Calculated properties

When the ZrPdGe(010) surface (Pnma) (d_slab = 7.9 Å) is calculated with DFT-PBEsol, the surface energy is 2.28 J/m2.

We ran SevenNet-l3i5 (machine-learned potential) on a two-dimensional structure of ZrSe2 (zirconium(IV) selenide) (P-6m2) (1-layer) (remark: doubtful: it includes the strain energy of another functional's geometry) and found that its heat of formation is -1.24 eV per atom.

When the LiFeAl2O6(010) surface (C2/m) (d_slab = 16.8 Å) is calculated with r2SCAN+rVV10 (remark: not the ground state), the CBM depth below vacuum is 5.46 eV.

When the TaZn8(100) surface (I4/mmm) (d_slab = 12.3 Å) is calculated with r2SCAN+SOC (remark: doubtful: it includes the strain energy of another functional's geometry), the surface energy is 0.91 J/m2.

When Zn2In4Se7S (Pm) is calculated with HSE06+D3(BJ) (remark: doubtful: it includes the strain energy of another functional's geometry), the alloy formation enthalpy from the R3m parent compounds ZnIn2S4 and ZnIn2Se4 is 3.649 meV per atom.

When a two-dimensional structure of TaFeTe2 (P3m1) (2 layers thick) is calculated with PBEsol+SOC (remark: doubtful), the work function Φ is 4.38 eV.

When a neutral Nb-on-Mo antisite in Nb3Mo3AgAl (R3) (32-atom cell, from the pure elements) is calculated with DFT-HSE06 (remark: doubtful: it includes the strain energy of another functional's geometry), the formation energy E_f is -0.10 eV.

We ran rVV10 on Sb2TeSeBr2 (Pm) and found that its volume per atom is 32.3 A^3/atom.

When GaAlInN3 (Cc) is calculated with DFT-HSE06, the calculated band gap Eg is 2.47 eV.

We ran r2SCAN+SOC on the Ta3Ag2(110) surface (I4/mmm) (d_slab = 9.5 Å) and found that its density of states N(E) averaged over approximately EF ± 0.2 eV is 0.611 states/eV per atom.

When Ag4TeSe3S2 (Cm) is calculated with DFT-r2SCAN, the calculated band gap Eg is 0.00 eV.

When the (010) surface of Ga4N3As (Cm) (5.0 Å film) is calculated with DFT-PBEsol, the valence band maximum below the vacuum level is 5.37 eV.